Computed values

Formula	System	Functional	Remark	Band position (harmonic approximation) [cm⁻¹]
α-cristobalite SiO<sub>2</sub>(101) slab bearing 4.9 single silanols (≡Si-OH) per square nanometer of surface	band of the O-H stretch of hydrogen-bonded OH bonded to Si (the 2nd highest in wavenumber of 4 such; one mode per cell) at the reacting site before the step Si-O-H* + HfCl4 → Si-O-HfCl3* + HCl (earlier: SiCl4 binds at O-H and loses Cl as HCl, then H2O replaces the grafted group's Cl with OH, releasing HCl (three times)), cell area 1.6 nm²	DFT-PBEsol	such values missed their lab check in r2SCAN+rVV10	3317